First-principles data

At the ωB97M-V/SMD//B3LYP-D4 with no outer waters level, [InCl6]³⁻ in aqueous solution (octahedral coordination, spin singlet) shows a HOMO energy of -9.025 eV, a LUMO energy (may be a diffuse state) of 0.366 eV, a continuum solvation energy of -1455.9 kJ/mol and a dipole moment (about the center of mass) of 0.01 D.
At the r²SCAN on HSE06 geometries level, a nearest-neighbor N_O–N_O pair in α-aluminium oxide (charge +2, spin 1, about C1 symmetry, nucleus: O with 4 Al at 1.85 to 2.01 Å, 3.24 Å from the atom with the most spin) shows a quadrupole coupling eQVzz/h of ¹⁷O of 2.13 MHz and a net spin on the atom (in its Voronoi cell) of 0.031 electrons.
According to rev-vdW-DF2//r²SCAN+rVV10, tetraisopropoxohafnium adsorbed on bare TiN(100) slab (A = 1.78 nm² per cell) (remark: not checked against measurements) has a molecular adsorption energy (negative if bound) of -3.40 eV.
At the hybrid DFT (HSE06) level, W on Ga's site in InGaZnO4 (P2/m) (with its cations ordered, in its lowest form at each charge) (remark: not checked against measurements) shows a transition level above valence band (+3/+2) of 2.23 eV, a pressure coefficient of the transition level's height above the valence band (+3/+2) of -34 meV/GPa and a pressure coefficient of the transition level's depth below the conduction band (+3/+2) of 57 meV/GPa.
According to RPBE on r²SCAN+rVV10 geometries, a zero-bias MIM junction of FE Hf0.5Zr0.5O2(001) (Pca2_1) with Mo(110) on both sides (8 cation layers, chemically ordered alloy, +1% biaxial epitaxial strain, body-centered cubic Mo strained into lattice match with the film, sharp-interface monodomain model, P relative to Fm-3m fluorite) (remark: not checked against measurements) has an out-of-plane electric field in the film (negative if it opposes the polarization) of -2.0 MV/cm.
According to scalar-relativistic ωB97M-V, a pair of neutral Be and Co atoms in vacuum (lowest electronic state found, relative to the separated-atom limit) (remark: not checked against measurements) has an interaction energy (0.35 Å apart) of 624.3 eV, an interaction energy (0.4 Å apart) of 442.2 eV, an interaction energy (0.45 Å apart) of 323.3 eV, an interaction energy (0.5 Å apart) of 240.7 eV, an interaction energy (0.6 Å apart) of 134.9 eV and an interaction energy (0.7 Å apart) of 75.65 eV.
At the r²SCAN on HSE06 geometries level, the Y_i defect in c-elemental silicon (charge +1, spin 1, about C3v symmetry, nucleus: Y with 10 Si at 2.56 to 2.87 Å, part of the defect and with the most spin) (remark: the ground state is unsure) shows a net spin on the atom (in its Voronoi cell) of 0.305 electrons.
At the PBEsol ΔSCF on HSE06 geometries level, an O atom (bonded to 2 Si at 1.64 to 1.70 Å with an angle of 128°; 3.2 Å from the defect's centre; 1.4 Å into the amorphous SiO2 from the Si/SiO2 interface at the channel's upper face) at a Si dangling bond (backed by three Si) (charge -1; 0.4 Å into the Si from the Si/SiO2 interface at the channel's upper face) in a stack of Si(001) channel with La-doped HfO2/SiO2 as gate dielectric (remark: atoms' shifts narrowly missed their lab check; one small model of the interface) shows a core-level O 1s binding-energy shift (relative to the mean line inside the amorphous SiO2 on the channel's upper face without the defect) of -1.24 eV, an initial-state part of the O 1s shift (relative to the mean line inside the amorphous SiO2 on the channel's upper face without the defect) of -0.38 eV and a final-state (screening) part of the O 1s shift (relative to the mean line inside the amorphous SiO2 on the channel's upper face without the defect) of -0.86 eV.
According to a collision-limit estimate on PBE0-D3(BJ), the gas-phase reaction HfCl4(NMe3) → HfCl4 + NMe3 (remark: not checked against measurements) has a log10 of an upper bound on the high-pressure rate constant in s⁻¹ (200 °C) of 8.2, a log10 of an upper bound on the high-pressure rate constant in s⁻¹ (300 °C) of 10.0 and a log10 of an upper bound on the high-pressure rate constant in s⁻¹ (400 °C) of 11.3.
According to PBEsol + transition-state theory with r²SCAN vibrations, rhodium aluminide (RhAl) (Pm-3m) (0.2 at.% Rh-rich) (remark: the same calculation in r2SCAN missed its lab check on diffusion in compounds; a lower path may exist) has a Arrhenius activation energy at 300 °C of the net-transport (not tracer) diffusivity of Rh of 2.54 eV, a log10 of the net-transport (not tracer) diffusivity of Rh in cm²/s at 100 °C of -38.2, a log10 of the net-transport (not tracer) diffusivity of Rh in cm²/s at 300 °C of -26.0 and a log10 of the net-transport (not tracer) diffusivity of Rh in cm²/s at 400 °C of -22.7.
According to transition-state theory on rev-vdW-DF2//r²SCAN+rVV10 (no better than guessing on published processes), the initial uptake of bis(ethylcyclopentadienyl)ruthenium after the inhibitor butanal (100 Pa; a layer with a one-molecule gap in each cell wherever it stays) on bare TiN(100) versus amorphous Si3N4 with 4.3 NH2 and 4.3 NH per nm² (precursor at 10 Pa) (remark: this method missed its lab check on sticking probabilities; first steps on ideal surfaces, not a film's selectivity; one patch of a glass that a learned potential made; the slab has a lower form; this approach missed its lab check on selectivity; uptake on Si3N4 is rough; uptake on TiN(100) is rough) has a log10 of the uptake rate on TiN(100) over that on Si3N4 (150 °C) of -3.7, a log10 of the uptake rate on TiN(100) over that on Si3N4 (250 °C) of -2.9 and a log10 of the uptake rate on TiN(100) over that on Si3N4 (350 °C) of -2.3.
At the harmonic transition-state theory on RPBE//rev-vdW-DF2 level, the reaction hfac* → CF3CCHC(CF3)O* + O* on Al-terminated θ-CuAl2(001) (hfac: hexafluoroacetylacetonate) (remark: the surface itself rearranges) shows a log10 of the forward rate constant in s⁻¹ (200 °C) of 11.0, a log10 of the forward rate constant in s⁻¹ (300 °C) of 11.4, a log10 of the forward rate constant in s⁻¹ (400 °C) of 11.7 and a log10 of the backward rate constant in s⁻¹ (300 °C, per site at unit coverages) of -1.2.
At the r²SCAN on r²SCAN+rVV10 geometries level, 2H-WSe2 (P63/mmc) with P on 1.56% of the Se sites (5.0×10²⁰ cm⁻³) (bulk layered crystal, periodic array of neutral dopants, at the undoped r2SCAN+rVV10 lattice, no spin-orbit coupling) (remark: not checked against measurements) shows a shift of the valence band edge on doping (aligned at the host's cores) of 0.083 eV, a spectral weight kept by the valence band edge of 93 %, a share of the valence band edge on P of 3.6 %, a shift of the conduction band edge on doping (aligned at the host's cores) of 0.024 eV, a spectral weight kept by the conduction band edge of 99 % and a share of the conduction band edge on P of 0.2 %.
According to DFT (PBEsol), L12 Rh3V has a lattice constant a of 3.755 Å. As measured, Rh3V (Pm-3m) has a = 3.784 Å (γ′, Cu3Au type).
At the DFT (PBEsol) level, the Σ9 (111)/(-1-15)[1-10] asymmetric tilt grain boundary in bcc W (remark: not checked against measurements) shows a work of separation of 5.25 J/m².
At the rev-vdW-DF2 level, the surface reaction PH2* → PH* + H* on the Si-terminated MnP-type RhSi(011) surface (axes b < a < c) (remark: this method missed its lab check) shows an activation barrier from the adsorbed reactant of 0.46 eV.
At the PBEsol + Landauer transport level, two CsCl-type RuAl(110) electrodes joined by 7.9 N atoms per nm² (bottom-up layer sequence, 0° between close-packed rows) (remark: the same calculation in r2SCAN missed its lab check on sharp joins of pure metals; an idealized interface; a lower structure may exist) shows a specific resistance of 1.54 fΩ m², a mean electron reflection probability of 67.7 % and a Landauer conductance per area of 0.4409 ×10¹⁵ S/m².
According to ωB97M-V/SMD//B3LYP-D4, the aqueous cleavage of the Zn-O bond of Zn(OH)(H2O)2-OZn(OH)(H2O)2 (a cluster model of an oxide of In, Ga, Zn or Sn, such as IGZO or ITO) by HF with H3O⁺ (3 further explicit waters, etchant at 1 mol/L, its parts already together, a path on which the metal first binds the new group) (remark: this method missed its lab check; the metal has fewer neighbors than in many solids, so may react far more easily than its film; the metal may hold too few waters; ωB97M-V's barriers on metals are below measured ones; forms with a further bridge, which can be much lower, were left out) has a gas-phase electronic part of the Gibbs energy barrier at 25 °C of -6.8 kJ/mol, a continuum solvation part of the Gibbs energy barrier at 25 °C of 32.6 kJ/mol, a zero-point part of the Gibbs energy barrier at 25 °C of -0.4 kJ/mol, a thermal enthalpy part of the Gibbs energy barrier at 25 °C of -1.3 kJ/mol and an entropic (-TΔS) part of the Gibbs energy barrier at 25 °C of 2.9 kJ/mol.
According to scalar-relativistic r²SCAN, a pair of neutral Ag and W atoms in vacuum (vs. Ecm, classical scattering on the repulsive part of V(r), lowest state found) (remark: not checked against measurements) has a momentum-transfer cross section (at 100 eV) of 5.14 Å², a momentum-transfer cross section (at 300 eV) of 3.37 Å², a momentum-transfer cross section (at 1000 eV) of 1.99 Å² and a momentum-transfer cross section (at 3000 eV) of 1.13 Å².
According to LAK, C49 TiSi2 (Cmcm) (r2SCAN structure, axes a < c < b) has a ballistic conductance per area (across the (001) plane) of 0.382 ×10¹⁵ S/m², a ballistic conductance per area (across the (100) plane) of 0.365 ×10¹⁵ S/m², a ballistic conductance per area (across the (010) plane) of 0.216 ×10¹⁵ S/m², a ballistic conductance per area (across the (110) plane) of 0.358 ×10¹⁵ S/m², a ballistic conductance per area (across the (101) plane) of 0.383 ×10¹⁵ S/m² and a ballistic conductance per area (across the (011) plane) of 0.375 ×10¹⁵ S/m².
At the r²SCAN on PBEsol geometries level, randomly located oxygen interstitial defects (O_i) in tantalum metal (Ta) (Im-3m) (12.0 defects per 100 lattice sites) shows a density of states at the Fermi level of 0.78 states/(eV atom).
At the PBE0-D3(BJ)//ωB97X-D3(BJ) level, the gas-phase DEA reaction CHF2CH2 + e⁻ → CHF2CH + H⁻ (parent molecule: 2,2-difluoroethyl radical) (remark: not checked against measurements) shows a thermochemical threshold energy at 0 K of 4.04 eV.
At the ωB97M-V/SMD//B3LYP-D4 level, Si–N bond scission in Si(CH3)2(NH2)-NHSiH3, a molecular model of SiCN, via acidic hydrolysis with H3O⁺ in water (3 additional explicit water molecules, 1 M etchant, associative mechanism) (remark: this method missed its lab check) shows an electronic energy of the reactant complex relative to the separated reactants of -95.6 kJ/mol, an electronic energy of the first transition state relative to the separated reactants (Si-O forms and 2 H transfers) of -55.9 kJ/mol, an electronic energy of the first intermediate relative to the separated reactants (adduct) of -61.2 kJ/mol, an electronic energy of the second transition state relative to the separated reactants (H transfer) of -58.6 kJ/mol, an electronic energy of the second intermediate relative to the separated reactants (adduct) of -125.7 kJ/mol and an electronic energy of the third transition state relative to the separated reactants (Si-N breaks) of -106.0 kJ/mol.
At the DD-PBE0 on r²SCAN geometries level, interstitially incorporated Li in H-containing amorphous SiOCN (11% H) (EF − E_VBM = Eg/2) (remark: not checked against measurements; the glass is a bond-switching model) shows a most stable charge state of 1 e.